Crystal  Space group  Functional  Formation energy per atom [eV atom⁻¹]  observed
rock-salt MgS  Fm-3m  r2SCAN+rVV10  -1.70  formation enthalpy -84.39 kcal/mol (298 K)